- CoCuTe4 [C2/m]: HSE06 hybrid DFT calculated band gap 0.0 eV
- NaAg(NO2)2 (sodium silver nitrite) [Fdd2]: HSE06 hybrid DFT calculated band gap 3.8 eV
- Sr2P2S6 [P21/c]: HSE06 hybrid DFT calculated band gap 4.3 eV
- BiNa2RbCl6 [R3]: HSE06 hybrid DFT calculated band gap 5.0 eV
- YAs3O9 [Cc]: HSE06 hybrid DFT calculated band gap 5.5 eV
- GaBa5I5 [C2/m]: HSE06 hybrid DFT calculated band gap 0.0 eV
- NaBiIn4S8 [R3m]: r2SCAN+rVV10 calculated band gap 0.3 eV
- KLiGeO3 [Cmcm]: HSE06 hybrid DFT calculated band gap 5.4 eV